First-principles data

Calculations on C on O's site next to Nb on Zr's site in monoclinic ZrO2 (P21/c) (charge +3, on the O site with 3 Zr at 2.05 to 2.16 Å) with DFT-r2SCAN yield a mean Bader charge per atom for 2 O atoms lying 1.7 Å from the defect center of -1.19 e, a Bader atomic charge at a single O site (distance to defect centre: 2.3 Å) of -1.32 e, a Bader atomic charge at a single O site (distance to defect centre: 2.6 Å) of -1.30 e, a mean Bader charge per atom for 2 Zr atoms lying 2.9 Å from the defect center of 2.62 e, a Bader atomic charge at a single O site (distance to defect centre: 2.9 Å) of -1.29 e and a Bader atomic charge at a single O site (distance to defect centre: 3.1 Å) of -1.30 e.

Calculations on Ge-site Ga complexed with the O vacancy in rutile GeO2 (P4_2/mnm) (net charge -1 e) with DFT-r2SCAN (remark: the vacancy's electrons may be shared out unevenly) yield a Bader atomic charge at a single O site (distance to defect centre: 3.5 Å) of -1.28 e.

With r2SCAN on r2SCAN+rVV10 geometries, we obtain for a surface O atom (bonded to Hf, and to Zr of the adsorbate; level with the adsorbate-free surface's top heavy atom) beside the adsorbed product of the step O-H* + ZrCl4 → O-ZrCl3* + HCl on amorphous HfO2 with 6.7 OH per nm² (coverage 0.84 per nm²) (remark: one small patch, and a learned potential made the glass; the product may have lower forms) a ground-state QTAIM charge of O of -1.19 e and a final-state partial charge on O from Bader analysis, including the charge of the core hole of -0.73 e.

With r2SCAN on r2SCAN+rVV10 geometries, we obtain for a surface O atom (bonded to 3 La, and to Si of the adsorbate; 0.4 Å above the adsorbate-free surface's top heavy atom) beside reacted SiMe3Cl (split into C3H9Si (on O) and Cl (on La)) on adsorbate-free hexagonal La2O3(0001) (surface coverage 0.83 nm⁻²) (remark: other products may be lower) a ground-state QTAIM charge of O of -1.57 e.

Calculations on an O atom (in C4H12NO3Si; bonded to O and C; accepting an H bond from O) of the adsorbed product of the step O-SiH2(NEt2)* + O3 → O-SiH2(NEtCHMe-OOOH)* (earlier: SiH2(NEt2)2 binds at O-H and loses NEt2 as HNEt2) on α-cristobalite SiO2(101) with 4.9 single silanols per nm² (coverage 0.61 per nm²) with r2SCAN on r2SCAN+rVV10 geometries (remark: the product may have lower forms) yield a ground-state QTAIM charge of O of -0.56 e.

Calculations on Zn-site Ag complexed with Zn-site In in wurtzite ZnO (P6_3mc) (charge 0, atom: O with 2 Zn at 1.94 Å, 1 In at 2.03 Å and 1 Ag at 2.37 Å, 2.0 Å from the defect) with DFT-r2SCAN yield an O Bader charge q (ground state) of -1.24 e and a Δq_Bader(O) relative to the pristine bulk of 0.03 e.

With DFT-r2SCAN, we obtain for Ga-site Ti complexed with Ga-site Zn in beta-Ga2O3 (C2/m) (charge 0, on the Ga site with 6 O at 1.94 to 2.07 Å, atom: O with 1 Ti at 1.82 Å, 1 Ga at 1.85 Å and 1 Zn at 2.14 Å, 1.8 Å from the defect) an O Bader charge q (ground state) of -1.20 e and a Δq_Bader(O) relative to the pristine bulk of 0.10 e.

Calculations on an O atom (bonded to C and Si; one of 3 alike) of intact adsorbed (3-aminopropyl)triethoxysilane on pristine Cu(111) (surface coverage 0.67 nm⁻²) with r2SCAN on r2SCAN+rVV10 geometries (remark: the hole is probably overscreened in this small cell) yield a final-state partial charge on O from Bader analysis, including the charge of the core hole of -0.80 e and a Bader electron gain ΔN of the adsorbate in response to core ionization (overestimates the transferred charge) of 0.28.

Calculations on Si-site Be complexed with C-site O in 4H-SiC (4H polytype, charge 0, on the C site with 4 Si at 1.88 to 1.90 Å and the Si site with 4 C at 1.88 to 1.89 Å, atom: O with 3 Si at 1.86 Å, part of the defect) with DFT-r2SCAN yield an O Bader charge q (ground state) of -1.68 e.

With DFT-r2SCAN, we obtain for cleavage through a sheet of interstitial O in the (100) plane of TiN (Fm-3m) (2.79 O per nm² or 1 per 4 primitive cells of the plane, neutral cell, cut between atomic planes 2.12 Å apart, with Ti and N outermost on both sides, with O on the relaxed surface after cleaving) a Bader charge on O of -0.90 e, a minimum O-Ti distance of 1.628 Å and a signed perpendicular distance Δz of O above the outermost atom of the host of 1.63 Å.

With r2SCAN on r2SCAN+rVV10 geometries, we obtain for a surface O atom (bonded to Ga and In; accepting an H bond from N; 0.4 Å below the adsorbate-free surface's top heavy atom) beside reacted SiH2(NEt2)2 (turned into C8H23N2Si (with H from the slab, on Ga and O)) on non-crystalline InGaZnO4 carrying 6.9 OH per nm² of surface (surface coverage 0.43 nm⁻²) (remark: one small patch, and a learned potential made the glass; the surface is metastable, as it has a lower form; other products may be lower) a ground-state QTAIM charge of O of -1.25 e and a final-state partial charge on O from Bader analysis, including the charge of the core hole of -0.77 e.

With r2SCAN on r2SCAN+rVV10 geometries, we obtain for a surface O atom (bonded to Ti, and to Ti of the adsorbate; level with the adsorbate-free surface's top heavy atom) beside the adsorbed product of the step O-H* + TiF4 → O-TiF3* + HF on hydroxylated anatase TiO2(001) surface (4.7 terminal OH/nm²) (surface coverage 0.78 nm⁻²) (remark: the real surface's full reconstruction is left out; the product may have lower forms) a ground-state QTAIM charge of O of -1.07 e and a final-state partial charge on O from Bader analysis, including the charge of the core hole of -0.68 e.